Within PET-OMAD-S (machine-learned potential), Y2Sc2InN5 (R3m) is found to have a G_VRH of 111.5 GPa, an aggregate Young's modulus Y (VRH) of 276.8 GPa, a second-order elastic constant C11 of 340.9 GPa, a second-order elastic constant C12 of 104.1 GPa, a second-order elastic constant C13 of 92.65 GPa and a second-order elastic constant C33 of 342.7 GPa.
Within PBE, AlGa3O6 (R3) (+3% biaxial strain in the (0001) plane, other dimensions held) is found to have a conduction-band effective mass of 0.22 m0.